DFT results

We ran r2SCAN meta-GGA on CsCu3O2 in P-3m1 and found that its bulk modulus B_0 is 21 GPa.
We ran r²SCAN+rVV10 on BeCdGe2As4 in I-4 and found that its bulk modulus B_0 is 70 GPa.
When LiInO2 in I41/amd is calculated with r2SCAN meta-GGA, the bulk modulus B_0 is 108 GPa.
We ran r²SCAN+rVV10 on Hg3AsBr3 in P-3m1 and found that its bulk modulus B_0 is 39 GPa.
We ran r²SCAN+rVV10 on Ga4Ge3O12 in P-1 and found that its bulk modulus B_0 is 150 GPa.
When alpha-alumina in R-3c is calculated with r²SCAN+rVV10, the bulk modulus B_0 is 260 GPa. In experiments on Al2O3 (R-3c), the bulk modulus is 251 GPa (corundum, adiabatic).
We ran r2SCAN meta-GGA on Nb2Pd3 in I4/mmm and found that its bulk modulus B_0 is 195 GPa.
When HgCdSeS in R3m is calculated with r2SCAN meta-GGA, the bulk modulus B_0 is 55 GPa.
We ran r2SCAN meta-GGA on Ti3PdO in I4/mcm and found that its bulk modulus B_0 is 174 GPa.
We ran r2SCAN meta-GGA on V8Ga in R-3 and found that its bulk modulus B_0 is 154 GPa.
We ran r2SCAN meta-GGA on CaSnN2 in P-4m2 (no spin) and found that its bulk modulus B_0 is 115 GPa.
When Ta2Co in I4/mcm is calculated with r2SCAN meta-GGA, the bulk modulus B_0 is 237 GPa.
When CdGe2O5 in P-1 is calculated with r²SCAN+rVV10, the bulk modulus B_0 is 150 GPa.
We ran r²SCAN+rVV10 on AgZn2GaS4 in I-42m and found that its bulk modulus B_0 is 78 GPa.
When CaAl2Ge2O8 in P-3 is calculated with r2SCAN meta-GGA, the bulk modulus B_0 is 100 GPa.
When wolframite-type iron(III) niobate is calculated with r2SCAN meta-GGA, the bulk modulus B_0 is 199 GPa.
When KBi2CuS4 in Cmc21 is calculated with r2SCAN meta-GGA, the bulk modulus B_0 is 30 GPa.
We ran r2SCAN meta-GGA on TiNi2Rh in P4/mmm and found that its bulk modulus B_0 is 220 GPa.
We ran r2SCAN meta-GGA on Mo3Mn3B8 in Pmm2 and found that its bulk modulus B_0 is 230 GPa.
We ran r2SCAN meta-GGA on FeNi9Ga2 in P4/mmm and found that its bulk modulus B_0 is 205 GPa.
We ran r2SCAN meta-GGA on Nd2Mn3Cu9As7 in P-6 and found that its bulk modulus B_0 is 104 GPa.
We ran r²SCAN+U on MnSb2O6 in P321 and found that its bulk modulus B_0 is 159 GPa.
When TiNiH3 in Cmcm is calculated with r2SCAN meta-GGA, the bulk modulus B_0 is 164 GPa.
We ran r²SCAN+rVV10 on Ag2In2SeS3 in C2 and found that its bulk modulus B_0 is 58 GPa.